{"compound": "reaction RuO(dmpd)* → RuO* + dmpd* on Ru(0001)", "system": "dmpd: 2,4-dimethylpentadienyl", "method": "rev-vdW-DF2", "remark": "this method missed its lab check; the barrier may be far too high, as the path may not begin at the reactant's lowest pose; an earlier saddle may be higher", "intrinsic activation energy of the surface step, from the adsorbed reactant [eV]": 1.02}
{"compound": "CH3I* → CH3* + I* on Mo(321)", "method": "RPBE//rev-vdW-DF2", "intrinsic activation energy of the surface step, from the adsorbed reactant [eV]": 0.25, "Ea,app (from the gas-phase reactant) [eV]": -0.42}